Computed values

PBEsol+DMFT gives a V_{N}^× center (site 2 of 2) in Hf5TiC2N4 in P-3m1 (supercell size: 36 atoms) a highest long-lived on-site d-electron moment in the paramagnetic (PM) phase of 0.055 μ_B and a largest instantaneous d-shell moment m_inst of 1.451 μ_B.
LDA gives a V_{P}^× center in Ti4C2SbP in P-6m2 (32-atom supercell, elemental reference states) (remark: doubtful: it includes the strain energy of another functional's geometry) a formation enthalpy of 3.05 eV.
HSE06 gives LaIrIn4(001) surface in Pmma (14.9 Å thick layer) a theoretical energy band gap of 0.00 eV.
vdW-DF2 gives LuZnSn2(100) surface in P4/nmm (4.3 Å thick layer) (remark: doubtful) a density of electronic states g(E) within roughly 0.2 eV on either side of the Fermi level of 0.577 states/eV per atom.